4H-SiC in P6_3mc, V_C defect, 4H polytype, charge -1, spin 1/2, on the quasi-cubic site of C, about Cs symmetry, nucleus: C with 4 Si at 1.87 to 1.95 Å, 3.54 Å from the atom with the most spin, mean of 2 alike
functional: PBEsol on HSE06 geometries
carbon-13 contact hyperfine coupling: 18.9 MHz
¹³C anisotropic hyperfine parameter b (A∥ = a + 2b): 3.25 MHz
Voronoi atomic spin population ρ: 0.032 electrons